Calculated properties

r2SCAN+rVV10 run on Bi₂SbTe₅ (C2/m) finished: volume = 34.5 Å³/atom